Computed values

## cubic Yb (111) with a fcc Au (111) overlayer
r2SCAN+rVV10 results
separation work: 3.01 J/m²
minimum atom–atom distance between film and substrate: 2.76 Å

## tetragonal GeO$_2$ (110) with a tetragonal Sn (100) overlayer
r2SCAN+rVV10 results
remark: this method failed a lab check: work of separation
separation work: 1.03 J/m²